compound & system & theory & remark & ΔE (separated reactants → separated products) [eV] \\
\hline
H-terminated Si(100)-(2×1) (one H per dimer atom) & etch step (*Si)SiBr3 + Br2(g) → *SiBr + SiBr4(g) (Br2 breaking the last Si-Si back bond; once the site has reacted with 2 HBr), 1.18 nm² supercell & rev-vdW-DF2//r2SCAN+rVV10 & not checked against measurements; may include the relief of strain in an etched pit & -2.17 \\